crystal	symmetry	case	theory	remark	result
CdH12TeO9	R3	-	PBEsol+D3	doubtful	hole mass (harmonic mean over directions) 4.717 m_e
Sn$_3$MgPb$_2$S$_6$	C2/m	-	DFT (PBEsol)	doubtful: the gap is so narrow that the bands may be inverted	hole mass (harmonic mean over directions) 0.147 m_e
Cs2MgGe	Cmcm	-	DFT (r2SCAN)	-	hole mass (harmonic mean over directions) 0.881 m_e; shear modulus (Hill average) 5.13 GPa; Young's modulus (Hill average) 13.60 GPa; Poisson's ratio (Hill average) 0.326; longitudinal speed of sound in a polycrystal 2.378 km/s
BaSnZrTiO6	P4mm	-2.25% biaxial strain in the (001) plane, other dimensions held	DFT (r2SCAN)	doubtful	hole mass (harmonic mean over directions) 0.731 m_e
GeTiO$_3$	Pm$\bar{3}$m	-	rev-vdW-DF2+U	doubtful	hole mass (harmonic mean over directions) 1.496 m_e
C$_{20}$H$_{16}$	P$\bar{1}$	under 3 GPa pressure	rVV10	doubtful: two programs disagree under rVV10	hole mass (harmonic mean over directions) 2.644 m_e
post-perovskite PtCaO$_3$	-	-	LMBJ	-	hole mass (harmonic mean over directions) 2.520 m_e
monoclinic yttrium oxide	-	(010) in-plane biaxial strain of +4.5%	DFT (r2SCAN)	-	hole mass (harmonic mean over directions) 1.404 m_e; energy relative to the unstrained cell 44.01 meV/atom; mean in-plane stress, positive in tension 11.34 GPa
Cd$_2$Mg$_2$CsAs$_3$	P$\bar{4}$m2	-	WC	-	hole mass (harmonic mean over directions) 0.239 m_e
triclinic GaAlIn2Se4	P1	+1.6% equibiaxial strain in (010), other strain components zero	DFT (r2SCAN)	-	hole mass (harmonic mean over directions) 0.336 m_e
CH$_4$N$_2$Se	P$\bar{4}$2$_1$m	(001) in-plane biaxial strain of +1%	r2SCAN+D3(BJ)	doubtful	hole mass (harmonic mean over directions) 2.246 m_e
Cd2TaN3	C2/m	+0.8% uniaxial strain along [100]	hybrid DFT (HSE06)	doubtful	hole mass (harmonic mean over directions) 0.657 m_e
C$_4$Cl$_4$S$_3$	P$\bar{1}$	-	DFT (LDA)	-	hole mass (harmonic mean over directions) 2.759 m_e
Al$_3$GaMg$_2$O$_8$	R3m	(10$\bar{1}$0) in-plane biaxial strain of -2.4%	DFT (r2SCAN)	doubtful	hole mass (harmonic mean over directions) 3.022 m_e
AlCd$_2$AgS$_4$	Aem2	-	mTASK	doubtful	hole mass (harmonic mean over directions) 0.897 m_e
C$_{10}$H$_8$N$_2$	P2$_1$/c	under 4.5 GPa pressure	r2SCAN+D3(BJ)	-	hole mass (harmonic mean over directions) 2.150 m_e
C4O2Se4	P21/c	on the lattice of C4O2S4	r2SCAN+D3(BJ)	-	hole mass (harmonic mean over directions) 2.178 m_e
theta-alumina	-	+1.2% [100] uniaxial strain	mBJ	-	hole mass (harmonic mean over directions) 4.118 m_e
K$_4$CuAgSbBi	Cm	-	DFT (r2SCAN)	-	hole mass (harmonic mean over directions) 1.392 m_e
TiZrSrBaO$_6$	F$\bar{4}$3m	+3% [001] uniaxial strain	DFT (r2SCAN)	doubtful	hole mass (harmonic mean over directions) 1.279 m_e
C$_4$H$_{12}$F$_4$O$_2$Se$_2$Sn$_2$	P$\bar{1}$	uniaxial ε_[100] = +2.4%, ε$_⊥$ = 0	r2SCAN+D3(BJ)	-	hole mass (harmonic mean over directions) 2.313 m_e
SnIn$_4$Te$_4$	Pa$\bar{3}$	-	BEEF-vdW	-	hole mass (harmonic mean over directions) 0.199 m_e
Sn$_2$YLaSb$_2$O$_{12}$	P31m	(0001) in-plane biaxial strain of +1.5%	DFT (PBEsol)	-	hole mass (harmonic mean over directions) 3.305 m_e; energy relative to the unstrained cell 4.961 meV/atom; mean in-plane stress, positive in tension 3.960 GPa
CH8N4O4S	P-1	at 1 GPa	r2SCAN+D3(BJ)	doubtful	hole mass (harmonic mean over directions) 5.444 m_e